PBEsol ΔSCF on r2SCAN+rVV10 geometries run on α-cristobalite SiO2(101) slab with single (Q3) silanols at a coverage of 4.9 nm⁻², C atom (bonded to 3 H and C; 1.6 Å above the adsorbate-free surface's top heavy atom; one of 2 alike) of intact adsorbed GaEt3, surface concentration Γ = 0.61 nm⁻² (remark: its lab check passed, but had no case like this) finished: core-level C 1s binding energy (from the vacuum level of the adsorbate-free surface, calibrated to one measured line) = 289.37 eV
LAK on r2SCAN geometries run on indium zinc oxide (amorphous, 5 In per 1 Zn), O atom (bonded to 5 In; 3.91 Å from the defect) at an O vacancy (charge +2; the missing O was bonded to 3 In; nearest metals In at 2.0 Å, In at 2.3 Å, In at 2.7 Å, In at 3.2 Å and In at 3.3 Å) (remark: such values missed their lab check; a learned potential made the glass) finished: quadrupole coupling C_Q of ¹⁷O = 2.60 MHz
LAK on r2SCAN geometries run on amorphous In-Ga-Zn oxide (In:Ga:Zn = 1:1:4), Zn atom (neighbours O at 1.87, 1.97 and 1.97 Å; H at 1.68 Å; nearest metal In at 2.66 Å; 1.68 Å from the defect) at interstitial H (charge -1; as H on metal; nearest metals Zn at 1.7 Å, In at 1.8 Å, Zn at 2.6 Å, Ga at 3.2 Å and Zn at 3.2 Å) (remark: such values missed their lab check; a learned potential made the glass; usually not the lowest form at this charge) finished: quadrupole coupling C_Q of ⁶⁷Zn = -19.9 MHz, field-gradient asymmetry η = 0.56
HSE06 on r2SCAN geometries run on Ga2O3 in the amorphous phase, O atom (bonded to 4 Ga; 2.38 Å from the defect) at an O vacancy holding two H (charge +2; as one H on metal and a hydroxyl; the missing O was bonded to 3 Ga; nearest metals Ga at 1.8 Å, Ga at 1.9 Å, Ga at 2.2 Å, Ga at 2.8 Å and Ga at 2.9 Å) (remark: such values missed their lab check; a learned potential made the glass) finished: quadrupole coupling C_Q of ¹⁷O = 3.92 MHz